First-principles data

ferroelectric Pca2_1 Hf$_{0.5}$Zr$_{0.5}$O$_2$(001) film sandwiched between Mo(110) electrodes under short-circuit conditions, 8 cation planes thick, ordered alloy, bcc Mo strained to fit the film, abrupt single-domain model, polarization counted from cubic fluorite, polarized from bottom to top, with one O vacancy between cation planes 1 and 2 from the bottom, on a site that is threefold in the bulk, one per 79 Å², neutral cell; PBEsol with a finer k-mesh on r2SCAN+rVV10 geometries (remark: not checked against measurements); energy of vacancy formation (uncorrected, O$_2$ reservoir at 0 K) 5.51 eV
MFM capacitor at V = 0 (film: Pca21 Hf$_{0.5}$Zr$_{0.5}$O$_2$ (001), both electrodes: TiN (111) with Ti termination), 8 cation planes thick, ordered alloy, rock-salt TiN strained to fit the film, abrupt single-domain model, polarization counted from cubic fluorite, polarized from bottom to top, with one O vacancy between cation planes 1 and 2 from the bottom, on a site that is threefold in the bulk, one per 79 Å², neutral cell; PBEsol with a finer k-mesh on r2SCAN+rVV10 geometries (remark: not checked against measurements; the film became distorted at an interface); energy of vacancy formation (uncorrected, O$_2$ reservoir at 0 K) 5.89 eV
a shorted capacitor of polar (Pca21) Hf0.5Zr0.5O2 (111) between Rh(111) electrodes, 6 cation planes thick, ordered alloy, fcc Rh strained to fit the film, abrupt single-domain model, polarization counted from cubic fluorite, polarized from bottom to top, with one O vacancy in the outermost layer at the bottom interface, one per 45 Å², neutral cell; LDA on r2SCAN+rVV10 geometries (remark: not checked against measurements); energy of vacancy formation (uncorrected, O$_2$ reservoir at 0 K) 3.19 eV